According to PBEsol+SOC, titanium replacing aluminum (Ti(Al)) (site 1 of 2) in D022 tantalum trialuminide (6.67% Ti-doped) has a mean density of states in a window of roughly ±0.4 eV centred on E_F of 0.289 states/eV per atom.

At the HSE level, a (010)-oriented surface of orthorhombic NiAu₅Cu₆ (space group Cmmm) (5.8 Å thin film) (remark: doubtful: it includes the strain energy of another functional's geometry) shows a surface formation energy of 1.15 J/m².

According to GGA-PBEsol, zinc replacing cobalt (Zn(Co)) in L12-ordered CoPt₃ (on 1 of 8 sublattice sites) (remark: doubtful) has a substitutional energy of -1.09 eV.

According to HSE, a (110)-oriented surface of tetragonal HfTi₃C₂N₂ (space group P4mm) (4.4 Å thin film) has a mean density of states in a window of roughly ±0.2 eV centred on E_F of 0.250 states/eV per atom.

According to GGA-PBEsol, orthorhombic TiPt₂ (space group Immm) has a transverse elastic wave velocity in the polycrystal of 2.402 km/s and a Θ_D (elastic) of 325.5 K.

At the r²SCAN level, a (100)-oriented surface of tetragonal PuSbTe (space group P4/nmm) (4.3 Å thin film) shows a largest local spin magnetic moment μ_spin of 4.891 μ_B.

According to r²SCAN+D3(BJ)-ATM, orthorhombic AuSnInSe₃ (space group Cmcm) (remark: doubtful) has an electron effective mass of 0.24 m_0.

According to PET-OMAD-S (machine-learned potential), the neutral arsenic vacancy (V(As)) (site 1 of 3) in monoclinic ordered In₀.₆Al₀.₄As (space group C2/m) (30-atom supercell, referenced to the pure elements) has a defect formation enthalpy ΔH_f of 0.35 eV.

At the r²SCAN level, monoclinic Mg₂Ge₂S₃Te₃ (space group Cm) shows a volumetric mass density of 4.304 g/cm3, an average distance from each atom to its closest neighbor of 2.487 Å, an a-axis lattice constant of 17.93 Å, a b lattice parameter of 3.828 Å, a unit cell dimension c of 7.598 Å and a conventional unit-cell parameter β of 95.55 °.

At the HSE level, a neutral palladium-on-sulfur antisite defect (Pd(S)) in cubic PdBiS (space group P2₁3) (24-atom supercell, referenced to the pure elements) (remark: doubtful: it includes the strain energy of another functional's geometry) shows a defect formation enthalpy ΔH_f of 1.05 eV.

At the optB88-vdW level, monoclinic Pd₄Au₂Cu₅ (space group C2/m) shows a mean density of states in a window of roughly ±0.4 eV centred on E_F of 0.396 states/eV per atom.

According to DFT-LDA, Pd substituting for Pt (next to 1 Au and 11 Pt) in Pt8Au (space group I4/mmm) (1 in 24) (remark: doubtful: it includes the strain energy of another functional's geometry) has a substitutional energy of -0.10 eV.

According to LAK, Sn substituting for Ga (5-fold site) in Ga2O3 (space group R3m) (1 in 14) (remark: doubtful: it includes the strain energy of another functional's geometry) has a substitutional energy of 3.18 eV.

According to DFT-LDA, a (010)-oriented surface of monoclinic Be₂ZnSe₃ (space group Cc) (11.3 Å thin film) has a VBM depth below vacuum of 6.01 eV.

According to GGA-PBEsol, tetragonal MgTi₂Ga₂ (space group P4/mbm) has a mean density of states in a window of roughly ±0.2 eV centred on E_F of 0.656 states/eV per atom, a G_Hill of 74.27 GPa, a Hill-averaged Young's modulus of 180.4 GPa, an elastic stiffness coefficient c11 of 186.7 GPa, an elastic stiffness coefficient c12 of 45.60 GPa and an elastic stiffness coefficient c13 of 84.52 GPa.

According to HSE, orthorhombic Y₂IrNiAl (space group Imm2) has a mean density of states in a window of roughly ±0.2 eV centred on E_F of 0.556 states/eV per atom.